Simulation summary

PBEsol on HSE06 geometries run on wurtzite GaN (P6_3mc), (Zn(Ga)–Mg(Ga)) defect complex, charge state 0, S = 1, approximately Cs symmetry (remark: probably depends on the cell's size; not a gapped ground state in this method) finished: N↑ − N↓ summed over all Ga atoms = 0.01 electrons, N↑ − N↓ summed over all Mg atoms = 0.01 electrons, N↑ − N↓ summed over all N atoms = 1.92 electrons, N↑ − N↓ summed over all Zn atoms = 0.06 electrons
DD-PBE0 on HSE06 geometries run on monoclinic Ga2O3, Li(Ga), q = -1, S = 1/2, 4-fold coordinated Ga site with a mean O–Ga distance of 1.84 Å, approximate Cs symmetry finished: N↑ − N↓ summed over all Ga atoms = -0.02 electrons, N↑ − N↓ summed over all Li atoms = 0.00 electrons, N↑ − N↓ summed over all O atoms = 1.02 electrons
PBEsol on HSE06 geometries run on zinc-blende GaP (F-43m), P on Ga's site, charge -1, spin 1/2, about C3v symmetry finished: N↑ − N↓ summed over all Ga atoms = 0.19 electrons, N↑ − N↓ summed over all P atoms = 0.81 electrons